Simulation summary

Crystal	Symmetry	Case	Method	Remark	Isotropic ¹⁷O hyperfine constant A_iso [MHz]	Uniaxial hyperfine constant b of the oxygen-17 nucleus (A∥ = a + 2b) [MHz]	¹⁷O quadrupole coupling constant [MHz]	N↑ − N↓ in the atom's Voronoi cell [electrons]
monoclinic HfO2	P21/c	Ni on Hf's site, charge -1, spin 1/2, about C1 symmetry, nucleus: O with 1 Ni at 1.86 Å and 2 Hf at 2.06 to 2.11 Å, 1.86 Å from the atom with the most spin	DD-PBE0 on HSE06 geometries	the ground state is unsure	-2.92	6.08	-6.24	-0.045
α-quartz silicon(IV) oxide	P3221	C_{Si}–C_{Si} pair, charge +1, spin 1/2, about C1 symmetry, nucleus: O with 1 Si at 1.66 Å, with the most spin	PBEsol on HSE06 geometries	-	-20.6	-121	-14.1	0.842